First-principles data

Formula, System, Functional, Shortest O(adsorbate)-Ru(surface) bond length [Å], Largest change in Si-O bond length on adsorption [Å], Largest change in C-O bond length on adsorption [Å], Largest change in Si-C bond length on adsorption [Å]
Si(nPr)(OMe)3 adsorbed on bare Ru(0001), "coverage 0.63 × 10¹⁴ cm⁻², molecular state", r²SCAN+rVV10, 2.24, 0.033, 0.026, -0.012